First-principles data

Calculations on the Si-Ca pair (Si_Zr–Ca_Zr) in monoclinic ZrO2 in P2_1/c (charge -2, atom: Ca with 7 O at 2.20 to 2.43 Å, part of the defect) with HSE06 ΔSCF on r2SCAN geometries (remark: such values missed their lab check, which had only other elements) yield a Ca 2p binding energy minus that of calcium substituting for zirconium in charge state -2 of 0.51 eV.
Calculations on the Hf-Ca pair (Hf_Ga–Ca_Ga) in β-Ga2O3 in C2/m (charge 0, on the Ga site with 6 O at 1.94 to 2.07 Å, atom: Ca with 6 O at 2.16 to 2.35 Å, part of the defect) with HSE06 ΔSCF on r2SCAN geometries (remark: such values missed their lab check, which had only other elements) yield a Ca 2p binding energy minus that of calcium substituting for gallium in charge state -1 of 0.50 eV.